Simulation summary

With r²SCAN, we obtain for Co4PdPt3 in I4/mmm a volume of 13.3 Å³/atom.

With PET-MAD-S 1.6 (machine-learned potential), we obtain for Cd4ZnSeTe4 in I-4m2 (biaxially strained by -1.5% in the (001) plane) a volume of 32.1 Å³/atom.

Calculations on CsRbCa2Sb2 in P4mm with r2SCAN+SOC yield a volume of 42.5 Å³/atom.

With MS0, we obtain for Mn2As5P3 in P1 a volume of 16.6 Å³/atom.

With vdW-DF-C09, we obtain for CdZnTe2 in I-42d a volume of 31.6 Å³/atom.

Calculations on Hf4InAl in P-6m2 with SOGGA11 yield a volume of 21.8 Å³/atom.

With PET-MAD-S 1.6 (machine-learned potential), we obtain for Y3AgZn2 in P4/mmm a volume of 23.1 Å³/atom.

With r²SCAN, we obtain for Rb2SbF5 in Cmcm a volume of 18.6 Å³/atom.

With optPBE-vdW, we obtain for In3AlP2As2 in Amm2 (+1.5% uniaxial strain along [001]) a volume of 26.8 Å³/atom.

With GGA-PBEsol, we obtain for Y2ScInN4 in Cmmm (at 8 GPa) a volume of 12.6 Å³/atom.

With r²SCAN, we obtain for PdNi2AuSn2 in Cmmm a volume of 17.7 Å³/atom.

Calculations on TaTiSb in P4/nmm with GGA-PBEsol yield a volume of 18.4 Å³/atom.

Calculations on Ga3AlSeS5 in Cm with PET-OMat-S (machine-learned potential) yield a volume of 23.2 Å³/atom.

Calculations on LaPtSb in F-43m with GGA-PBEsol yield a volume of 25.8 Å³/atom.

Calculations on Ti3Si in Pmmn with r2SCAN+D3(BJ)+SOC yield a volume of 15.1 Å³/atom.

Calculations on CaAlF6 in Fm-3m (+0.75% uniaxial strain along [111]) with r²SCAN yield a volume of 16.4 Å³/atom.